DFT results

At the DFT-LDA level, a sheet of InSbS (space group C2/m) (1 layer) shows a cleavage energy of 0.3 J/m2. According to SevenNet-0+D3(BJ) (machine-learned potential), a sheet of PbMn2Br6 (space group C2/m) (2 layers) has a cleavage energy of 0.2 J/m2. At the rVV10 level, a 2D sheet of NbW<sub>3</sub>S<sub>8</sub> (space group Pm) (2-layer-thick film) shows a cleavage energy of 0.5 J/m2. According to r2SCAN+rVV10, a sheet of FePd2O6 (space group P-31m) (2 layers) (remark: doubtful) has a cleavage energy of 0.5 J/m2. At the r2SCAN+rVV10 level, a 2D sheet of GeS (germanium monosulfide) (space group P3m1) (1L) shows a cleavage energy of 0.3 J/m2. At the r2SCAN+rVV10 level, a sheet of Sn2Te3 (space group R-3m) (1 layer) (remark: doubtful) shows a cleavage energy of 0.3 J/m2. According to r2SCAN+D3(BJ), a sheet of TaPdTe5 (space group Cmcm) (2 layers) has a cleavage energy of 0.4 J/m2. According to r2SCAN+rVV10, a 2D sheet of GeBi<sub>2</sub>S<sub>2</sub>Te<sub>2</sub> (space group R3m) (2-layer-thick film) has a cleavage energy of 0.5 J/m2. According to r2SCAN+D3(BJ), a sheet of CaHI (space group P4/nmm) (2 layers) has a cleavage energy of 0.2 J/m2. At the r2SCAN+rVV10 level, a 2D sheet of SnBr<sub>2</sub> (tin(II) bromide) (space group P-3m1) (2-layer-thick film) shows a cleavage energy of 0.2 J/m2. At the r2SCAN+rVV10 level, a sheet of InGa2Te3 (space group Cm) (2 layers) shows a cleavage energy of 0.3 J/m2. At the HSE06+D3 level, a 2D sheet of Sr<sub>2</sub>ZnO<sub>2</sub>I<sub>2</sub> (space group I4/mmm) (1L) shows a cleavage energy of 0.2 J/m2. According to HSE06+D3, a sheet of ScBr2I (space group C2/m) (1 layer) has a cleavage energy of 0.1 J/m2. At the rVV10 level, a 2D sheet of TaMo<sub>2</sub>S<sub>3</sub>Se<sub>3</sub> (space group Cm) (2-layer-thick film) shows a cleavage energy of 0.5 J/m2. According to r2SCAN+D3(BJ), a 2D sheet of ordered SnS<sub>0.5</sub>Se<sub>1.5</sub> (space group Pmn2<sub>1</sub>) (1L) has a cleavage energy of 0.3 J/m2. At the r2SCAN+D3(BJ) level, a 2D sheet of Sn<sub>2</sub>GeSe<sub>6</sub> (space group C2/m) (2-layer-thick film) shows a cleavage energy of 0.3 J/m2.